Calculations on ZnAgMgSr (R3m) with PET-MAD-S 1.6 (machine-learned potential) yield an average volume per atom of 25.8 Å3/atom.